Calculated properties

[DFT (LDA)] tetragonal AgScSe2 (P-42_1m): formation energy per atom = -1.1 eV per atom
[RPA@r2SCAN] orthorhombic Ni2W (Immm): formation energy per atom = 0.0 eV per atom
[DFT-r2SCAN] LuAlB2O6 (R-3): formation energy per atom = -3.1 eV per atom
[DFT-PBEsol] YTiNO2 (I212121): formation energy per atom = -2.8 eV per atom